| formula | system | functional | remark | overall reaction energy per atom removed [eV] |
|---|---|---|---|---|
| fluorinated α-Al2O3(0001), with 15.3 F per nm² | reaction Al* + 3 F* + 3 SiI4(g) → Al vacancy + AlI3(g) + 3 SiFI3(g) at a top Al atom (originally bonded to 3 O and 3 F), 1.37 nm² cell | r2SCAN+rVV10 | this method missed its lab check on which materials etch | 4.10 |